First-principles data

reaction Ir(acac)(CO)2* + O* → Ir(acac)(CO)* + CO2* on Ir(111) precovered with 7.4 O per nm², 1.61 nm² cell, acac: acetylacetonate
functional: RPBE//rev-vdW-DF2
remark: the clean surface's value is doubtful; the barrier may be too low, as DFT didn't follow the whole path; the clean surface's cell may differ in width
transition-state destabilisation relative to the clean surface, both energies referenced to the gas (positive = less stable): 1.58 eV